DFT results

Formula; Symmetry; Functional; Result
HfNbP; Pnma; r²SCAN; "states at the Fermi level per eV per atom of its element (Hf 5d) 0.54; states at the Fermi level per eV per atom of its element (Nb 4d) 0.61; states at the Fermi level per eV per atom of its element (P 3p) 0.092"
PdPtZn2; Fm-3m, No. 225; r²SCAN; "states at the Fermi level per eV per atom of its element (Pd 4d) 0.30; states at the Fermi level per eV per atom of its element (Pt 5d) 0.27; states at the Fermi level per eV per atom of its element (Zn 3d) 0.008"
YbMgGa4; P-6m2, No. 187; r²SCAN; "states at the Fermi level per eV per atom of its element (Yb 5d) 0.15; states at the Fermi level per eV per atom of its element (Yb 4f) 0.32; states at the Fermi level per eV per atom of its element (Ga 4s) 0.049; states at the Fermi level per eV per atom of its element (Ga 4p) 0.13"
Mg3Au4Al7; C2/m, No. 12; r²SCAN; "states at the Fermi level per eV per atom of its element (Au 5d) 0.061; states at the Fermi level per eV per atom of its element (Al 3p) 0.29"
BiVSe2; C2, No. 5; r²SCAN; "states at the Fermi level per eV per atom of its element (Bi 6s) 0.025; states at the Fermi level per eV per atom of its element (Bi 6p) 0.37; states at the Fermi level per eV per atom of its element (V 3d) 0.18; states at the Fermi level per eV per atom of its element (Se 4p) 0.037"
Na2Au2Zn; Immm, No. 71; r²SCAN; "states at the Fermi level per eV per atom of its element (Au 5d) 0.047; states at the Fermi level per eV per atom of its element (Zn 3d) 0.005"
NbVW4; P4/mmm, No. 123; r²SCAN; "states at the Fermi level per eV per atom of its element (Nb 4d) 0.30; states at the Fermi level per eV per atom of its element (V 3d) 0.42; states at the Fermi level per eV per atom of its element (W 5d) 0.24"
YScZn17; R3m; r²SCAN; "states at the Fermi level per eV per atom of its element (Y 4d) 0.66; states at the Fermi level per eV per atom of its element (Sc 3d) 0.82; states at the Fermi level per eV per atom of its element (Zn 3d) 0.005"